First-principles data

HSE06+D3(BJ) predicts that a 2D form of ScCl (scandium(I) chloride) (No. 166) (3 layers thick) has a near-Fermi-level density of states (DOS, window half-width ≈ 0.2 eV) of 1.055 states/eV per atom.
mBEEF predicts that a (110) thin film of Sc2PtPd (≈9-Å-thick layer) (remark: doubtful) has a near-Fermi-level density of states (DOS, window half-width ≈ 0.2 eV) of 0.562 states/eV per atom.
optB86b-vdW gives ZrNbN(1 0 1) (No. 129) (film 9.1 angstroms in thickness) a near-Fermi-level density of states (DOS, window half-width ≈ 0.2 eV) of 0.877 states/eV per atom.
LDA gives the (100) surface of La8Al2Ge (C2/m) (8.8 Å film) a near-Fermi-level density of states (DOS, window half-width ≈ 0.2 eV) of 1.348 states/eV per atom.
r²SCAN gives LiYbCu2P2(10-10) (No. 164) (film 10.2 angstroms in thickness) (remark: doubtful) a near-Fermi-level density of states (DOS, window half-width ≈ 0.2 eV) of 0.957 states/eV per atom.
vdW-DF2 predicts that Co2PtNiAl2(1 1 0) (No. 99) (film 3.9 angstroms in thickness) has a near-Fermi-level density of states (DOS, window half-width ≈ 0.2 eV) of 0.999 states/eV per atom, a spin polarisation of the electronic states near the Fermi level of -38.33 % and a maximum atom-resolved spin moment of 1.377 μB.
WC predicts that Ti3RuZn2(1 0 1) (No. 123) (film 8.8 angstroms in thickness) has a near-Fermi-level density of states (DOS, window half-width ≈ 0.2 eV) of 0.888 states/eV per atom.
LDA gives CsVS3 (No. 2) a near-Fermi-level density of states (DOS, window half-width ≈ 0.2 eV) of 0.472 states/eV per atom, a spin polarisation of the electronic states near the Fermi level of -19.01 % and a maximum atom-resolved spin moment of 0.237 μB.
PBEsol gives Zr5Se4 (No. 87) a near-Fermi-level density of states (DOS, window half-width ≈ 0.2 eV) of 0.644 states/eV per atom, a shear modulus (VRH average) of 39.68 GPa, an E_Hill of 102.9 GPa, an elastic stiffness constant C11 of 120.1 GPa, an elastic stiffness constant C12 of 62.38 GPa and an elastic stiffness constant C13 of 60.37 GPa.
optPBE-vdW gives Ti2AlO5(0 0 1) (No. 63) (film 14.5 angstroms in thickness) a near-Fermi-level density of states (DOS, window half-width ≈ 0.2 eV) of 0.542 states/eV per atom.
r²SCAN gives CaRh2Al2(1 0 0) (No. 127) (film 3.7 angstroms in thickness) a near-Fermi-level density of states (DOS, window half-width ≈ 0.2 eV) of 0.614 states/eV per atom.
optPBE-vdW predicts that a (100) thin film of K2PdS2 (~9 Å thick, outermost K replaced by Rb) has a near-Fermi-level density of states (DOS, window half-width ≈ 0.2 eV) of 0.185 states/eV per atom.
r2SCAN+SOC gives SrAgAl2Si(0 1 0) (No. 44) (film 4.4 angstroms in thickness) a near-Fermi-level density of states (DOS, window half-width ≈ 0.2 eV) of 0.231 states/eV per atom.
PBEsol predicts that Co4Cu3(11-20) (No. 166) (film 6.2 angstroms in thickness) has a near-Fermi-level density of states (DOS, window half-width ≈ 0.2 eV) of 0.874 states/eV per atom, a spin polarisation of the electronic states near the Fermi level of -57.95 % and a maximum atom-resolved spin moment of 1.851 μB.
PBEsol gives Cu8P(1 0 0) (No. 139) (film 7.6 angstroms in thickness) a near-Fermi-level density of states (DOS, window half-width ≈ 0.2 eV) of 0.241 states/eV per atom.
BEEF-vdW gives Co2Cu2Al (I4/mmm) a near-Fermi-level density of states (DOS, window half-width ≈ 0.2 eV) of 0.940 states/eV per atom, a spin polarisation of the electronic states near the Fermi level of -57.09 % and a maximum atom-resolved spin moment of 0.650 μB.